Computed values

Calculations on Ca4Nb25O40 in P2/m with r2SCAN yield a calculated band gap of 0.00 eV.
Calculations on SnF₄ in #139 with HSE06 yield a calculated band gap of 5.42 eV.
When CaSnO3 (Pnma) is measured, the optical gap is 4.44 eV (perovskite). Calculations on CaSnO3 in Pnma with HSE06 yield a calculated band gap of 4.23 eV.
With r2SCAN, we obtain for GaSiO3 in I41/a (no spin) a calculated band gap of 3.73 eV.